Computed values

Q: What does MS2 give for Mg<sub>3</sub>O<sub>5</sub>Zn<sub>2</sub> (space group I4/mmm)?
A: The computed minimum direct band gap is 3.378 eV.

Q: What does r2SCANh give for SrZnOTe (space group P63mc)?
A: The computed minimum direct band gap is 3.034 eV.